[PBE] (100)-oriented β-gallia surface (C2/m), 12.1 Å thin film: average distance from each atom to its closest neighbor = 1.887 Å, slab thickness between the outermost nuclei = 10.18 Å, minimum nearest-neighbour distance = 1.850 Å
[PBE] (100)-oriented TiGaSb surface (Fdd2), 4.0 Å thin film: average distance from each atom to its closest neighbor = 2.635 Å, slab thickness between the outermost nuclei = 3.375 Å, minimum nearest-neighbour distance = 2.513 Å
[PBEsol] Hf3Sb2S3 (P-62m), (10-10) surface, 12.5 Å film: average distance from each atom to its closest neighbor = 2.522 Å, slab thickness between the outermost nuclei = 10.96 Å, minimum nearest-neighbour distance = 2.282 Å
[PBEsol] AgCuO4 (Imma), (110) surface, 4.1 Å film: average distance from each atom to its closest neighbor = 1.783 Å, slab thickness between the outermost nuclei = 4.420 Å, minimum nearest-neighbour distance = 1.395 Å
[PBE+D3(BJ)] TiSn2S6 (C2/m), 2D slab, 2 layers thick: average distance from each atom to its closest neighbor = 2.500 Å, height difference Δz between the highest and lowest atoms = 8.805 Å, average spacing between neighboring layers = 5.739 Å
[r2SCAN] (001)-oriented rock-salt baria surface, 13.7 Å thin film: average distance from each atom to its closest neighbor = 2.654 Å, slab thickness between the outermost nuclei = 11.03 Å, minimum nearest-neighbour distance = 2.596 Å
[PBE] (100)-oriented B27 titanium monosilicide surface, 6.5 Å thin film: average distance from each atom to its closest neighbor = 2.451 Å, slab thickness between the outermost nuclei = 4.855 Å, minimum nearest-neighbour distance = 2.385 Å
[PBE] (010)-oriented MnIrSi surface (Pnma), 7.7 Å thin film: average distance from each atom to its closest neighbor = 2.438 Å, slab thickness between the outermost nuclei = 6.056 Å, minimum nearest-neighbour distance = 2.357 Å
[PBEsol] (100)-oriented SnSi2CGe2 surface (I-4m2), 3.7 Å thin film: average distance from each atom to its closest neighbor = 2.159 Å, slab thickness between the outermost nuclei = 4.038 Å, minimum nearest-neighbour distance = 1.809 Å
[PBE] (001)-oriented B1 niobium(IV) carbide surface, 6.7 Å thin film: average distance from each atom to its closest neighbor = 2.170 Å, slab thickness between the outermost nuclei = 4.622 Å, minimum nearest-neighbour distance = 2.091 Å
[PBEsol] (101)-oriented copper monoxide surface (P4_2/mmc), 10.1 Å thin film: average distance from each atom to its closest neighbor = 1.874 Å, slab thickness between the outermost nuclei = 8.589 Å, minimum nearest-neighbour distance = 1.822 Å
[PBE] (110)-oriented Heusler NbRu2Al surface, 8.7 Å thin film: average distance from each atom to its closest neighbor = 2.598 Å, slab thickness between the outermost nuclei = 6.763 Å, minimum nearest-neighbour distance = 2.542 Å
[PBEsol] (100)-oriented LaSn2 surface (Cmmm), 4.5 Å thin film: average distance from each atom to its closest neighbor = 3.087 Å, slab thickness between the outermost nuclei = 3.326 Å, minimum nearest-neighbour distance = 2.970 Å
[PBEsol] (11-20)-oriented AlBNAs surface (R3m), 4.9 Å thin film: average distance from each atom to its closest neighbor = 1.712 Å, slab thickness between the outermost nuclei = 3.877 Å, minimum nearest-neighbour distance = 1.409 Å
[PBE] (001)-oriented scheelite calcium wolframate surface, 8.6 Å thin film: average distance from each atom to its closest neighbor = 1.904 Å, slab thickness between the outermost nuclei = 7.667 Å, minimum nearest-neighbour distance = 1.782 Å
[rVV10] Ge4NF4Cl (Cm), 2D slab, 2 layers thick: average distance from each atom to its closest neighbor = 1.995 Å, height difference Δz between the highest and lowest atoms = 8.800 Å, average spacing between neighboring layers = 5.274 Å